DFT results

* hexagonal ScNi3Zn2 in P6/mmm, No. 191: DFT (r2SCAN) mean Bader basin volume (Sc) 11.8 Å³, mean Bader basin volume (Ni) 14.5 Å³, mean Bader basin volume (Zn) 13.1 Å³